* Ru (0001), bare, tetrakis(tert-butoxo)hafnium adsorbed on a full inhibitor layer of pyridine (bound by pyridine → pyridine*; 2.5 per nm²), 1.57 nm² surface unit cell: transition-state theory on optB88-vdW//r2SCAN+rVV10 (remark: not checked against measurements; with estimated vibrations) Arrhenius E<sub>a</sub> for molecular desorption at 250 °C 1.29 eV, log10 of the molecular desorption rate constant in s⁻¹ at 150 °C 5.5, log10 of the molecular desorption rate constant in s⁻¹ at 250 °C 8.4, log10 of the molecular desorption rate constant in s⁻¹ at 350 °C 10.4
* Mo (110), bare, methoxytrimethylsilane adsorbed, 1.12 nm² surface unit cell: transition-state theory on r2SCAN+rVV10 Arrhenius E<sub>a</sub> for molecular desorption at 250 °C 0.99 eV, log10(A<sub>des</sub> / s⁻¹) for molecular desorption at 250 °C 18.0, log10 of the molecular desorption rate constant in s⁻¹ at 150 °C 6.1, log10 of the molecular desorption rate constant in s⁻¹ at 250 °C 8.4, log10 of the molecular desorption rate constant in s⁻¹ at 350 °C 9.9, log10 of the molecular desorption rate constant in s⁻¹ at 450 °C 11.0
* bare W(110), AlCl3 adsorbed on a full inhibitor layer of (dimethylamino)trimethylsilane (bound by SiMe3(NMe2) → SiC5H14N* + ½ H2; 2.0 per nm²), less one molecule per cell,, 1.48 nm² cell: transition-state theory on optB88-vdW//r2SCAN+rVV10 (remark: not checked against measurements; with estimated vibrations) Arrhenius E<sub>a</sub> for molecular desorption at 250 °C 2.80 eV, log10 of the molecular desorption rate constant in s⁻¹ at 150 °C -16.7, log10 of the molecular desorption rate constant in s⁻¹ at 250 °C -10.3, log10 of the molecular desorption rate constant in s⁻¹ at 350 °C -6.0
* amorphous SiO<sub>2</sub> with a methylated surface, used as a model of SiOCH, having 2.8 Si-CH<sub>3</sub> and 1.4 OH per square nanometer, GeCl4 adsorbed, 1.45 nm² surface unit cell: transition-state theory on HSE06-D3(BJ)//r2SCAN+rVV10 (remark: not checked against measurements; one patch of a glass that a learned potential made; the slab may have a lower form) Arrhenius E<sub>a</sub> for molecular desorption at 250 °C 0.49 eV, log10 of the molecular desorption rate constant in s⁻¹ at 150 °C 9.9, log10 of the molecular desorption rate constant in s⁻¹ at 250 °C 11.1, log10 of the molecular desorption rate constant in s⁻¹ at 350 °C 11.8, log10 of the molecular desorption rate constant in s⁻¹ at 450 °C 12.3
* Co (0001), bare, bis(dimethylamino)dimethylsilane adsorbed, 0.84 nm² surface unit cell: transition-state theory on optB88-vdW//r2SCAN+rVV10 (remark: not checked against measurements; crowded by its periodic images) Arrhenius E<sub>a</sub> for molecular desorption at 250 °C 1.15 eV, log10 of the molecular desorption rate constant in s⁻¹ at 150 °C 6.5, log10 of the molecular desorption rate constant in s⁻¹ at 250 °C 9.2, log10 of the molecular desorption rate constant in s⁻¹ at 350 °C 10.9, log10 of the molecular desorption rate constant in s⁻¹ at 450 °C 12.2
* Cu (100), bare, HfCl4 adsorbed on a full inhibitor layer of aniline (bound by aniline → C6H6N* + ½ H2; 3.9 per nm²), less one molecule per cell,, 1.01 nm² surface unit cell: transition-state theory on optB88-vdW//r2SCAN+rVV10 (remark: not checked against measurements; the inhibitors move aside, over an unknown barrier; with estimated vibrations) Arrhenius E<sub>a</sub> for molecular desorption at 250 °C 1.77 eV, log10 of the molecular desorption rate constant in s⁻¹ at 150 °C -4.4, log10 of the molecular desorption rate constant in s⁻¹ at 250 °C -0.4, log10 of the molecular desorption rate constant in s⁻¹ at 350 °C 2.3
* clean TiN(100) surface, MoOCl4 adsorbed on a full inhibitor layer of acetylacetone (enol) (bound by Hacac → C5H7O2* + ½ H2; 3.4 per nm²), 1.78 nm² surface unit cell: transition-state theory on optB88-vdW//r2SCAN+rVV10 (remark: not checked against measurements; each molecule is taken to wait as the bound ion; its electronic state is in doubt; the adsorbed precursor is ionized, so this holds only at about one per cell; with estimated vibrations) Arrhenius E<sub>a</sub> for molecular desorption at 400 °C 2.34 eV, log10 of the molecular desorption rate constant in s⁻¹ at 250 °C -6.0, log10 of the molecular desorption rate constant in s⁻¹ at 400 °C -0.9, log10 of the molecular desorption rate constant in s⁻¹ at 550 °C 2.3
* amorphous Si<sub>3</sub>N<sub>4</sub> surface with 4.3 NH<sub>2</sub> nm⁻² and 4.3 NH nm⁻², dimethylbis(methylcyclopentadienyl)hafnium adsorbed on a full inhibitor layer of acetic acid (bound by AcOH + NH2* → C2H3O2* + NH3; 4.3 per nm²), less one molecule per cell,, 1.16 nm² surface unit cell: transition-state theory on rev-vdW-DF2//r2SCAN+rVV10 (remark: not checked against measurements; crowded by its periodic images; one patch of a glass that a learned potential made; the slab has a lower form; with estimated vibrations) Arrhenius E<sub>a</sub> for molecular desorption at 250 °C 0.73 eV, log10 of the molecular desorption rate constant in s⁻¹ at 150 °C 9.6, log10 of the molecular desorption rate constant in s⁻¹ at 250 °C 11.3, log10 of the molecular desorption rate constant in s⁻¹ at 350 °C 12.4
* amorphous HfO2 with 6.7 OH per nm², benzotriazole adsorbed, 1.19 nm² cell: transition-state theory on r2SCAN+rVV10 (remark: not checked against measurements; one patch of a glass that a learned potential made) Arrhenius E<sub>a</sub> for molecular desorption at 250 °C 1.49 eV, log10(A<sub>des</sub> / s⁻¹) for molecular desorption at 250 °C 18.5, log10 of the molecular desorption rate constant in s⁻¹ at 150 °C 0.7, log10 of the molecular desorption rate constant in s⁻¹ at 250 °C 4.1, log10 of the molecular desorption rate constant in s⁻¹ at 350 °C 6.4, log10 of the molecular desorption rate constant in s⁻¹ at 450 °C 8.1
* amorphous Al2O3 with 7.2 F per nm², (dimethylamino)trimethylsilane adsorbed, 1.11 nm² cell: transition-state theory on HSE06-D3(BJ)//r2SCAN+rVV10 (remark: not checked against measurements; one patch of a glass that a learned potential made; the slab has a lower form) Arrhenius E<sub>a</sub> for molecular desorption at 250 °C 1.76 eV, log10 of the molecular desorption rate constant in s⁻¹ at 150 °C -1.1, log10 of the molecular desorption rate constant in s⁻¹ at 250 °C 2.9, log10 of the molecular desorption rate constant in s⁻¹ at 350 °C 5.6, log10 of the molecular desorption rate constant in s⁻¹ at 450 °C 7.5
* amorphous TiO2 with 4.1 OH per nm², tetrakis(dimethylamido)hafnium adsorbed on a full inhibitor layer of pyridine (bound by pyridine + H* → C5H6N*; 1.4 per nm²), less one molecule per cell,, 1.46 nm² cell: transition-state theory on optB88-vdW//r2SCAN+rVV10 (remark: not checked against measurements; one patch of a glass that a learned potential made; with estimated vibrations) Arrhenius E<sub>a</sub> for molecular desorption at 250 °C 2.18 eV, log10 of the molecular desorption rate constant in s⁻¹ at 150 °C -3.0, log10 of the molecular desorption rate constant in s⁻¹ at 250 °C 2.0, log10 of the molecular desorption rate constant in s⁻¹ at 350 °C 5.3